{"formula": "Ca4Au2SbP", "sg": "P2/m, No. 10", "xc": "DFT (r2SCAN)", "mean distance from the Sb site to its 6 nearest neighbours [Å]": 3.209}
{"formula": "Ca3MgPSbI2", "sg": "Pm", "xc": "DFT (r2SCAN)", "mean distance from the Sb site to its 6 nearest neighbours [Å]": 3.022}
{"formula": "Ca4PSbBr2", "sg": "P2/m, No. 10", "xc": "DFT (r2SCAN)", "mean distance from the Sb site to its 6 nearest neighbours [Å]": 3.016}
{"formula": "BaSbO3", "sg": "C2/m, No. 12", "xc": "DFT (r2SCAN)", "mean distance from the Sb site to its 6 nearest neighbours [Å]": 2.127}
{"formula": "KRbLaSbSe4", "sg": "P2/m, No. 10", "xc": "DFT (r2SCAN)", "mean distance from the Sb site to its 6 nearest neighbours [Å]": 2.947}
{"formula": "TaNbAsSb", "sg": "Pc, No. 7", "xc": "DFT (r2SCAN)", "mean distance from the Sb site to its 6 nearest neighbours [Å]": 2.738}
{"formula": "LuInSb2O8", "sg": "Cm, No. 8", "xc": "DFT (r2SCAN)", "mean distance from the Sb site to its 6 nearest neighbours [Å]": 1.995}